r2SCAN predicts that an added Cs atom in a-InGaZnO4 (Fermi level at mid-gap) (remark: not checked against measurements; a learned potential made the glass) has an energetically favored charge state of 1 e.

harmonic transition-state theory on rev-vdW-DF2 predicts that the reaction BF* + H* → HF* + B* on Mo(321) (remark: this method missed its lab check on barriers; only an estimate, as no saddle converged) has a log10 of the forward rate coefficient in s⁻¹ per surface site at 200 °C, for unit coverages of the reactants of -4.8, a log10 of the forward rate coefficient in s⁻¹ per surface site at 300 °C, for unit coverages of the reactants of -1.5, a log10 of the forward rate coefficient in s⁻¹ per surface site at 400 °C, for unit coverages of the reactants of 0.7 and a log10 of the reverse rate coefficient in s⁻¹ per surface site at 300 °C, for unit coverages of the reacting species of 13.1.

LAK on r2SCAN geometries predicts that an O atom (bonded to 4 In and 1 Zn; 3.53 Å from the defect) at an O vacancy holding one H (charge +1; as H on metal; the missing O was bonded to 2 Ga and 1 Zn; nearest metals Ga at 1.8 Å, Zn at 2.1 Å, Ga at 2.3 Å, Zn at 2.9 Å and In at 3.2 Å) in amorphous 2:1:2 indium-gallium-zinc oxide (remark: such values missed their lab check; a learned potential made the glass; the sign means little, as η is near 1) has a ¹⁷O QCC (C_Q) of 1.65 MHz.

r2SCAN+rVV10 gives 3L-MoS2 with AbA/BaB/AbA stacking order (sites lettered from the bottom, anions in capitals) (remark: not checked against measurements) an E_b per interface of 22.13 meV Å⁻², an out-of-plane potential difference (top minus bottom, in vacuum) of 0.0 mV and an out-of-plane 2D polarisation (positive upwards) of 0.000 pC/m.

scalar-relativistic LDA gives the F–F pair (neutral atoms, isolated) (lowest electronic state found, head-on collision, by centre-of-mass energy) (remark: not checked against measurements) a closest-approach distance at 1000 eV of 0.2796 Å and a closest-approach distance at 3000 eV of 0.156 Å.

ωB97M-V without VV10//ωB97X-D3(BJ) gives gaseous AlF3(CO) (name: carbonyltrifluoroaluminium) (remark: not checked against measurements) a mean static electronic polarisability of 4.97 Å^3.

ωB97X-D3(BJ) predicts that the product complex of the gas-phase silylation Ta((CH3)3CN)(N(CH3)2)3 + SiH4 → Ta((CH3)3CN)(N(CH3)2)2(SiH3) + HN(CH3)2 (singlet) has a Ta-N bond length (bond that breaks during the reaction) of 2.40 Å, a Mayer bond order of the reaction's scissile Ta–N bond of 0.34, a H-Si bond length (bond that breaks during the reaction) of 2.90 Å, a Mayer bond order of the reaction's scissile H–Si bond of 0.00, a d(Ta–Si) for the bond formed by the reaction of 2.65 Å and a bond order (Mayer) of the Ta–Si bond formed on going from reactants to products of 0.93.

r2SCAN+rVV10 on rev-vdW-DF2 geometries predicts that an ordered monolayer of the carboxylic acid C19H38O2 (R-COOH → RCOO* + ½ H2, R = octadecyl) on bare Cu(111) (remark: this kind of calculation missed its lab check) has an energetically most favorable coverage on a per-molecule basis (out of 3.64, 4.55 and 5.21) of 5.21 molecules/nm².

HSE06 + Boltzmann transport with a constant mean free path predicts that Cu4TlS3 (P4/mmm, No. 123) (r2SCAN structure) (remark: the same calculation in r2SCAN missed its lab check; so anisotropic that a polycrystal's value can lie far from the mean) has a n_H(295 K) from the magnitude of the mean Hall coefficient of 0.993 ×10²² cm⁻³ and a Hall mobility μ_H at 295 K per nanometer of mean free path of 2.15 cm2/V·s.

r2SCAN gives an ordered alloy with silicon at a site fraction x = 1/8 on the germanium sublattice of Ge (Fd-3m, No. 227) (neutral Ge7Si cell of symmetry P-43m, in tension along [111], other stresses relaxed) a strain energy at 1% tensile strain of 1.1 meV atom⁻¹, a strain energy at 2.5% tensile strain of 6.9 meV atom⁻¹, a strain energy at 5% tensile strain of 26.2 meV atom⁻¹, a strain energy at 7.5% tensile strain of 56.2 meV atom⁻¹, a strain energy at 10% tensile strain of 94.7 meV atom⁻¹ and a strain energy at 12.5% tensile strain of 140.0 meV atom⁻¹.

ωB97M-V//ωB97X-D3(BJ) predicts that gaseous Ti(NMe2)3⁻ (triplet, anion of: tris(dimethylamido)titanium) (remark: the singlet is spin-contaminated, so the true gap may differ much; a ground state's spin is unsure) has an electronic energy of the singlet state with respect to the triplet state of 0.08 eV.

r2SCAN gives an O atom (bonded to 2 In and 1 Ga; 2.87 Å from the defect) at an O vacancy holding one H (charge +1; as H on metal; the missing O was bonded to 1 In and 2 Ga; nearest metals Ga at 1.7 Å, In at 2.2 Å, Ga at 2.8 Å, In at 3.4 Å and Ga at 3.6 Å) in amorphous In-Ga-O with In:Ga = 1:1 (remark: such values missed their lab check; a learned potential made the glass; includes a lasting rearrangement of the glass) a ¹⁷O QCC (C_Q) of 5.36 MHz and a quadrupolar asymmetry parameter η_Q of 0.81.